superlattice of alternating (001) layers of perovskite SrTiO3 and LaAlO3, 2 cation planes alternating with 2, at zero stress, P4bm space group, pseudo-cubic axes ordered a ≤ b; PBEsol (remark: not checked against measurements; its symmetry isn't settled; omits the quantum motion that keeps real SrTiO3 non-polar); mean polar displacement of Ti along a 0.000 Å; mean polar displacement of Ti along b 0.000 Å; mean polar displacement of Ti along c 0.084 Å; ionic polarization from formal charges 4.5 μC/cm²
rutile TiO2 with 1 Ti replaced by Zr in a supercell of 8 formula units, film orientation (110), coherent with RuO2 substrate, space group C2, ideal rutile basis with a ≤ b; LDA (remark: not checked against measurements; functionals give different space groups; for one orientation of the dopants; undoped rutile TiO2 comes out much too soft; includes local shifts around the defects); mean polar displacement of Ti along a 0.013 Å; mean polar displacement of Ti along b 0.013 Å; mean polar displacement of Ti along c 0.000 Å
perovskite-phase SrTiO3 with Ba occupying 4 of the Sr sites in 8 formula units, one quasi-random cell, (001) film at +1% biaxial strain, space group Ama2, pseudocubic axes a ≤ b; LDA (remark: not checked against measurements; for one orientation of the dopants; omits the quantum motion that keeps real SrTiO3 non-polar; includes local shifts around the defects); mean polar displacement of Ti along a 0.091 Å; mean polar displacement of Ti along b 0.091 Å; mean polar displacement of Ti along c 0.000 Å
rutile cell of 8 TiO2 formula units with 2 Ti replaced with Al and 1 O atom removed, film orientation: (110), biaxial strain: -2%, space group: Cm, configuration: lowest in energy found, axes: ideal rutile cell with a ≤ b; PBEsol (remark: not checked against measurements; undoped rutile TiO2 comes out much too soft; includes local shifts around the defects); mean polar displacement of Ti along a 0.064 Å; mean polar displacement of Ti along b 0.064 Å; mean polar displacement of Ti along c 0.036 Å; ionic polarization from formal charges 18.5 μC/cm²
TiO2:Al,H (rutile, 1 Al_Ti + 1 H_i in 8 f.u.), most energetically favorable configuration examined, (101) film epitaxially constrained to the RuO2 lattice, symmetry P1, ideal rutile parent-cell axes; LDA (remark: not checked against measurements; for one orientation of the dopants; undoped rutile TiO2 comes out much too soft; includes local shifts around the defects); mean polar displacement of Ti along a 0.009 Å; mean polar displacement of Ti along b 0.021 Å; mean polar displacement of Ti along c 0.040 Å; ionic polarization from formal charges 7.4 μC/cm²
perovskite SrTiO3 with 3 Zr for Ti in 8 formula units, one quasi-random cell, stress-free, space group P1, pseudocubic axes a ≤ b ≤ c; PBEsol (remark: not checked against measurements; omits the quantum motion that keeps real SrTiO3 non-polar; includes local shifts around the defects); mean polar displacement of Ti along a 0.092 Å; mean polar displacement of Ti along b 0.092 Å; mean polar displacement of Ti along c 0.053 Å
(Y + P)-doped rutile TiO2 (8-f.u. cell, Ti sites substituted with 1 Y and 1 P), lowest in energy of the arrangements tried, relaxed to σ_ij = 0, P1 space group, indexed on the ideal rutile cell with a ≤ b; r2SCAN+rVV10 (remark: not checked against measurements; undoped rutile TiO2 comes out much too soft; includes local shifts around the defects); mean polar displacement of Ti along a 0.062 Å; mean polar displacement of Ti along b 0.013 Å; mean polar displacement of Ti along c 0.098 Å
anatase TiO2 with 1 Sc for Ti and 1 Sb for Ti in 8 formula units, lowest arrangement found, stress-free, space group Cm, the ideal anatase cell's axes a ≤ b; LDA (remark: not checked against measurements; includes local shifts around the defects); mean polar displacement of Ti along a 0.000 Å; mean polar displacement of Ti along b 0.003 Å; mean polar displacement of Ti along c 0.012 Å
rutile cell of 8 TiO2 formula units with 2 Ti replaced with Al and 1 O atom removed, (110) film with 50% of its lattice mismatch to MoO2 taken up as strain, most stable arrangement identified, monoclinic Cm, axes as in ideal rutile, taking a ≤ b; PBEsol (remark: not checked against measurements; undoped rutile TiO2 comes out much too soft; includes local shifts around the defects); mean polar displacement of Ti along a 0.033 Å; mean polar displacement of Ti along b 0.033 Å; mean polar displacement of Ti along c 0.039 Å
superlattice of alternating rutile TiO2 and HfO2 layers in the (101) orientation, alternating 1 and 1 cation planes, zero stress, space group Pc, ideal rutile axes; LDA (remark: not checked against measurements; undoped rutile TiO2 comes out much too soft); mean polar displacement of Ti along a 0.108 Å; mean polar displacement of Ti along b 0.000 Å; mean polar displacement of Ti along c 0.059 Å
rutile TiO2 with 3 Te for Ti in 8 formula units, one quasi-random cell, stress-free, space group C2, the ideal rutile cell's axes a ≤ b; r2SCAN+rVV10 (remark: not checked against measurements; undoped rutile TiO2 comes out much too soft; includes local shifts around the defects); mean polar displacement of Ti along a 0.170 Å; mean polar displacement of Ti along b 0.170 Å; mean polar displacement of Ti along c 0.000 Å
rutile TiO2 with 1 Ti replaced by Zr in a supercell of 8 formula units, film of Cm symmetry, (110) orientation, epitaxially clamped to MoO2, axes of the rutile aristotype, a ≤ b convention; LDA (remark: not checked against measurements; for one orientation of the dopants; undoped rutile TiO2 comes out much too soft; includes local shifts around the defects); mean polar displacement of Ti along a 0.030 Å; mean polar displacement of Ti along b 0.030 Å; mean polar displacement of Ti along c 0.002 Å
(Sc + Ta)-doped rutile TiO2 (8-f.u. cell, Ti sites substituted with 1 Sc and 1 Ta), lowest in energy of the arrangements tried, relaxed to σ_ij = 0, P1 space group, indexed on the ideal rutile cell with a ≤ b; PBEsol (remark: not checked against measurements; functionals give different space groups; undoped rutile TiO2 comes out much too soft; includes local shifts around the defects); mean polar displacement of Ti along a 0.005 Å; mean polar displacement of Ti along b 0.038 Å; mean polar displacement of Ti along c 0.011 Å
TiO2:Gd,H (rutile, 1 Gd_Ti + 1 H_i in 8 f.u.), lowest in energy of the arrangements tried, relaxed to σ_ij = 0, P1 space group, indexed on the ideal rutile cell with a ≤ b; PBEsol (remark: not checked against measurements; undoped rutile TiO2 comes out much too soft; includes local shifts around the defects); mean polar displacement of Ti along a 0.088 Å; mean polar displacement of Ti along b 0.062 Å; mean polar displacement of Ti along c 0.013 Å
anatase TiO2:In (2 In replacing Ti, 1 O vacancy, 8-formula-unit cell), most favorable arrangement found, P1 symmetry, no external stress, a ≤ b in the ideal anatase frame; LDA (remark: not checked against measurements; the anatase cell is probably only metastable; the anatase cell is partly reconstructed; an anion lies between two sites, so this means little; includes local shifts around the defects); mean polar displacement of Ti along a 0.044 Å; mean polar displacement of Ti along b 0.001 Å; mean polar displacement of Ti along c 0.050 Å; ionic polarization from formal charges 6.2 μC/cm²
perovskite CaTiO3 supercell of 8 formula units with 1 Ti replaced by Mg and 1 O removed, lowest-energy configuration found, zero stress, space group P1, pseudocubic axes with a ≤ b ≤ c; r2SCAN+rVV10 (remark: not checked against measurements; includes local shifts around the defects); mean polar displacement of Ti along a 0.006 Å; mean polar displacement of Ti along b 0.047 Å; mean polar displacement of Ti along c 0.013 Å